DFT results

When a Cl atom (bonded to C, and to Cu of the surface; one of 2 alike) of intact adsorbed CCl4 on bare (111)-oriented copper surface (coverage 1.14 per nm²) is calculated with RPBE ΔSCF on r2SCAN+rVV10 geometries (remark: not checked against measurements; at best metastable, as a reacted form is lower), the core-level Cl 2p3/2 binding-energy shift (relative to Cl bonded to C in gaseous CCl4, after adding the adsorbate-free surface's work function) is -2.28 eV.
When an O atom (neighbours Ga at 1.88 Å (which has 4 O), Ga at 1.93 Å (4 O), Ga at 1.94 Å (5 O); 2.36 Å from the defect) at an O vacancy (charge 0; the missing O was bonded to 3 Ga; nearest metals Ga at 1.5 Å, Ga at 1.6 Å, Ga at 2.1 Å, Ga at 3.2 Å and Ga at 3.4 Å) in amorphous Ga2O3 is calculated with LAK with a full core hole on r2SCAN geometries (remark: such values missed their lab check; a learned potential made the glass), the shift of the onset of the O K-edge absorption (relative to the same atom without the defect) is -0.53 eV and the shift of the centroid of the O K-edge absorption (relative to the same atom without the defect) is -0.07 eV.
When substitutional N on the O site in bixbyite In$_{2}$O$_{3}$ (Ia$\bar{3}$, #206) (net spin 1 μB at charge 0 and 0 μB at charge -1) is calculated with HISS + one-dimensional multiphonon theory with HSE06 coupling (remark: the host also self-traps holes; other routes probably dominate; such values missed their lab check badly, and real capture can be far faster), the direct multiphonon capture cross-section at 300 K (hole capture at charge -1) is 4.4e-20 cm².
When the reaction Si-H + HBr → Si-Br + H2 of one molecule with one Si-H bond in a-Si:H supercell of composition H$_{12}$Si$_{108}$ (hydrogen atomic fraction 10%) (at one 1.49 Å bond picked for a low transition state, with the attacked Si bonded to H at 1.49, Si at 2.32, Si at 2.32 and Si at 2.35 Å, and the leaving H to 1 Si) is calculated with r2SCAN on r2SCAN+rVV10 geometries (remark: not checked against measurements; a learned potential made the glass; some cells of the glass have a lower form), the energy of the molecule beside the bond before it reacts (relative to the free gas and the empty glass) is 0.22 eV.
When an O atom (neighbours Ga at 2.07 Å (which has 4 O), In at 2.16 Å (4 O), In at 2.18 Å (5 O), Zn at 2.18 Å (5 O); 2.15 Å from the defect) at an O vacancy (charge 0; the missing O was bonded to 2 In and 1 Ga; nearest metals In at 1.6 Å, Ga at 1.7 Å, In at 2.4 Å, Zn at 3.3 Å and In at 3.6 Å) in amorphous indium gallium zinc oxide with an atomic ratio of In:Ga:Zn = 5:1:6 (1 eV broadening, energy scale calibrated to ZnO's measured peak) is calculated with r2SCAN with half a core hole (remark: such values missed their lab check; a learned potential made the glass; it may ionize in a larger cell), the peak energy of the O K-edge absorption (5th of 5 peaks) is 545.9 eV.
We ran HSE06 hybrid DFT on substitutional Pd on the Zr site in monoclinic ZrO$_{2}$ (P2$_{1}$/c, #14) (net spin 2 μB at charge +2 and 1 μB at charge +1, in a metastable form at charge +1) (remark: the same atoms are lower as another defect) and found that its mass-weighted displacement ΔQ between the charge states (+2/+1) is 2.62 amu^½ Å and its largest displacement of an atom between the charge states (+2/+1) is 0.17 Å.
We ran DD-r2SCAN on O on N's site next to Zr on Al's site in wurtzite AlN (P63mc) (in its lowest form at each charge) (remark: the spin is unsure; not checked against measurements) and found that its transition level above valence band (0/-1) is 5.38 eV, its pressure coefficient of the transition level's height above the valence band (0/-1) is 28 meV/GPa and its pressure coefficient of the transition level's depth below the conduction band (0/-1) is 16 meV/GPa.
When SnSe$_{2}$ under SnSSe (Se-Sn-S from the bottom), AbC BaC-stacked bilayer (sites lettered from the bottom, anions in capitals, strained to a common lattice) is calculated with r2SCAN+rVV10 (remark: not checked against measurements), the energy relative to AbC AcB stacking is 4.42 meV per unit cell, the interlayer spacing between the facing atomic planes is 3.159 Å, the electrostatic potential step (vacuum above minus below) is -309.0 mV, the interlayer shear mode of rigid layers is 15.8 cm-1, the interlayer breathing mode of rigid layers is 26.9 cm-1 and the electron transfer from the lower layer to the upper is 0.13 ×10¹² cm⁻².